DFT results

Calculations on a neutral silicon-on-nickel antisite (SiNi) (site 3 of 3) in Ca2InNi4Si3 (P-4m2) (30-atom supercell, elemental reference states) with HSE06 (remark: doubtful: it includes the strain energy of another functional's geometry) yield a formation energy E_f of 0.54 eV. With PBEsol, we obtain for ScZr8 (I4/mmm) a mean density of states in a window of roughly ±0.2 eV centred on E_F of 1.481 states/eV per atom, an isotropic shear modulus μ (Hill approximation) of 27.30 GPa, a polycrystalline Young's modulus (Hill) of 74.40 GPa, a second-order elastic constant C11 of 135.5 GPa, a second-order elastic constant C12 of 53.57 GPa and a second-order elastic constant C13 of 81.53 GPa. With r²SCAN, we obtain for a (001)-oriented surface of S5Sn4 (I4/m) (film 11.1 angstroms in thickness) a surface energy γ of 0.21 J/m^2. With r²SCAN, we obtain for a neutral carbon interstitial defect (C_i) in GaHf3N2 (P6_3/mmc) (cell size N_atoms = 48) a mean density of states in a window of roughly ±0.4 eV centred on E_F of 0.338 states/eV per atom. Calculations on a neutral indium-on-scandium antisite (InSc) in Al3InN6Sc2 (P-3m1) (48-atom supercell, elemental reference states) with optPBE-vdW (remark: doubtful: it includes the strain energy of another functional's geometry) yield a formation energy E_f of 5.15 eV. With r²SCAN, we obtain for Ag3As2Cs3 (R-3m) a bulk elastic modulus of 21 GPa. Calculations on a nanosheet of In2Sb4Te9 (Cm) (thickness of 2 layers) with r2SCAN+D3(BJ) (remark: doubtful) yield an ionisation energy of 5.23 eV. With PBEsol, we obtain for CoSn4 (Ccce) a V/N of 21.6 Å3/atom.